Calculated properties

At the transition-state theory on r2SCAN+rVV10 level, bis(acetylacetonato)dioxomolybdenum adsorbed on a full inhibitor layer of aniline (bound by aniline → C6H6N* + ½ H2; 2.6 per nm²) on bare Mo(110) slab (1.54 nm² cell) (remark: not checked against measurements; with estimated vibrations) shows an Arrhenius activation energy of molecular desorption at 250 °C of 1.07 eV, a log10 of the prefactor of molecular desorption in s⁻¹ at 250 °C of 18.6, a log10 k_des (k_des in s⁻¹) for desorption of the intact molecule at 150 °C of 5.8, a log10 k_des (k_des in s⁻¹) for desorption of the intact molecule at 250 °C of 8.3 and a log10 k_des (k_des in s⁻¹) for desorption of the intact molecule at 350 °C of 9.9.